Calculations on the (010) facet of TaRhP (space group Pnma) (3.7 Å thick film) with PBEsol yield a density of electronic states g(E) within roughly 0.2 eV on either side of the Fermi level of 0.705 states/eV per atom.
With r²SCAN, we obtain for Ga substituting for Pd in delta-Pd2Al3 (space group P-3m1) (1 in 12) (remark: doubtful: the k-mesh, or the interpolation on it, may be too coarse) a lattice parameter a of 4.237 angstrom and a c lattice constant of 5.151 angstrom.
Calculations on La3YZn3Ga (space group R3m) with LDA (remark: doubtful: it includes the strain energy of another functional's geometry) yield a La$_4$Zn$_3$Ga–Y$_4$Zn$_3$Ga mixing energy (R$\bar{3}$m endmembers as reference) of 17.11 meV/atom.
Calculations on FeIr2Rh (space group I4/mmm) with PBEsol+DMFT yield a maximum dynamically screened moment of a d shell in the paramagnetic state of 1.934 μ_B and a highest instantaneous on-site magnetic moment of the d electrons of 2.469 μ_B.
With LDA, we obtain for Ir substituting for Te (6-fold site) in Te4O9 (space group R-3) (1 in 16) a cell spin magnetic moment of 3.005 μ_B and a largest on-site spin moment of 1.330 μ_B.
Calculations on C incorporated on the O sublattice (C$_\text{O}$) (site 3 of 4) in TaVO$_5$ (space group Pnma) (1 of 20 replaced) with r²SCAN (remark: doubtful: differences from other cells or methods may come from unequal k-meshes, smearings or other settings) yield a largest on-site spin moment of 0.905 μ_B.
Calculations on Mo3VS6Se2 (space group P-6m2) with r²SCAN+rVV10 yield a lattice parameter a of 3.206 angstrom and a c lattice constant of 25.09 angstrom.
Calculations on As incorporated on the Ti sublattice (As$_\text{Ti}$) in Ti$_3$Sn (space group Pm$\bar{3}$m) (1 of 24 replaced) with PBEsol yield a substitution energy E$_{sub}$ of -0.89 eV.
Calculations on CeTiGe (space group I4/mmm) with PBEsol+SOC yield a net magnetization of 0.33 μB per atom.
With r²SCAN, we obtain for Sr$_4$Ca$_4$Si$_3$Ge (space group I4mm) a bulk modulus B$_0$ of 34 GPa.
Calculations on Mo$_2$Te$_3$S (space group Cm) with rev-vdW-DF2 yield a CBM effective mass of 0.76 m₀.
Calculations on a neutral Sn-on-Se antisite (next to 1 Pd and 2 Sn) in PdSnSe4 (space group C2/m) (36-atom cell, from the pure elements) with PET-MAD-S 1.6+D3(BJ) (machine-learned potential) yield a ΔE$_f$ of 0.63 eV.
With r²SCAN, we obtain for stannite Cu$_2$CdSnS$_4$ a calculated max. energy gap near E$_F$ of 0.450 eV and a calculated E$_{LUMO}$ − E$_{HOMO}$ of 0.314 eV. When Cu2CdSnS4 (I-42m) is measured, the band gap is 1.24 eV (stannite, 300 K, direct, average or recommended value).
With vdW-DF, we obtain for the (010) facet of CuGa$_2$AsSe$_2$ (space group Cmc2$_1$) (6.8 Å thick film) (remark: doubtful: it includes the strain energy of another functional's geometry) an E$_{surf}$ of 0.29 J/m2.
Calculations on a neutral Zr vacancy (V$_\text{Zr}$) in Zr$_2$Sn (space group I4/mcm) (periodic cell with 24 atoms) with HSE06 yield a density of electronic states g(E) within roughly 0.4 eV on either side of the Fermi level of 0.489 states/eV per atom.
With GAM, we obtain for a neutral Ga vacancy (V$_\text{Ga}$) (site 1 of 2) in Ga$_2$Al$_3$P$_2$Sb$_3$ (space group R3m) (periodic cell with 40 atoms) (remark: doubtful: the moment doesn't fit the electron count, so bands are partly filled on this k-mesh) a cell spin magnetic moment of 0.776 μ_B and a largest on-site spin moment of 0.200 μ_B.
With SCAN+rVV10, we obtain for the (11$\bar{2}$0) facet of HgZn$_2$S$_2$Se (space group P3m1) (9.9 Å thick film) an electron affinity χ of 4.40 eV.
Calculations on CaYPd$_8$B$_2$ (space group P$\bar{3}$1m) with LDA yield a density of electronic states g(E) within roughly 0.4 eV on either side of the Fermi level of 0.302 states/eV per atom.
Calculations on the (010) facet of Y$_5$HfN$_6$ (space group C2/m) (15.2 Å thick film) with HSE12s yield a calculated band gap of 0.00 eV.
With r²SCAN, we obtain for a (100) film of Fe2Pt2Ni5 (about 12 Å thick (on the ordered crystal's own axes), with Mn for the outermost Ni) a calculated band gap of 0.00 eV.
Calculations on Ta$_2$MoGa (space group P4/mmm) with HSE06 yield a density of electronic states g(E) within roughly 0.2 eV on either side of the Fermi level of 0.443 states/eV per atom and an average electron speed at the Fermi level of 4.362 10⁵ m/s.
With r²SCAN, we obtain for the (100) surface of HfTiCu3 (space group P4/nmm) (4.8 Å film) an E$_{surf}$ of 2.24 J/m2.
Calculations on Br on the Cl site in a sheet of Cl4GaOTa (1/16 substitution) with HSE06 yield a calculated max. energy gap near E$_F$ of 2.898 eV and a calculated E$_{LUMO}$ − E$_{HOMO}$ of 2.898 eV.
Calculations on Fe incorporated on the Hf sublattice (Fe$_\text{Hf}$) in t-HfO$_2$ (with 25% iron) with LDA (VWN) yield a cell spin magnetic moment of 4 μ_B and a largest on-site spin moment of 2.978 μ_B.